At the r²SCAN+rVV10 level, monoclinic P21/c HfO₂ (clamped to the polar phase's (101) plane at -1% biaxial strain, in its own lowest orientation) (remark: not checked against measurements; the monoclinic phase is strongly distorted) shows an energy relative to the polar Pca21 film of 54.8 meV per formula unit.